With DFT-HSE06, we obtain for Pt2KS3 (R-3m) a computed electronic band gap of 2.1 eV. With DFT-HSE06, we obtain for NiCs2Cl5 (P4/mmm) a computed electronic band gap of 1.8 eV. With DFT-HSE06, we obtain for Ag2Al2TeS3 (C2) a computed electronic band gap of 2.6 eV. With DD-RSH-CAM with spin-orbit coupling, we obtain for NbO5As (P4/n) a computed electronic band gap of 6.3 eV.